First-principles data

At the DFT-r2SCAN level, defect chalcopyrite CdAl2Te4 [I-4] (elements: metals) shows a lowest antisite pair formation energy of 0.48 eV.
At the DFT-r2SCAN level, cubic intermetallic Fe<sub>2</sub>IrGa [F-43m] shows a lowest antisite pair formation energy of 0.03 eV.